[MS2] TaIr7 (Fm-3m, cubic): calculated band gap = 0.00 eV
[HSE] Hg5Se4Te (Immm): calculated band gap = 0.00 eV
[HSE] MgVPO6 (Cm): calculated band gap = 3.92 eV
[B1WC] CsKZn2As2 (P-3m1): calculated band gap = 1.29 eV
[WC] HfTiP (P-62m, hexagonal), ε_[11-20] = +0.5%, uniaxial: calculated band gap = 0.00 eV
[HSE] Ca2H3Br (P-3m1, trigonal), ε_[0001] = -0.8%, uniaxial: calculated band gap = 2.60 eV
[GGA-PBEsol] DyCuPb (F-43m, cubic): calculated band gap = 0.00 eV
[HSE] MgVF6 (C2/m, monoclinic), biaxially strained by +1% in the (100) plane: calculated band gap = 3.06 eV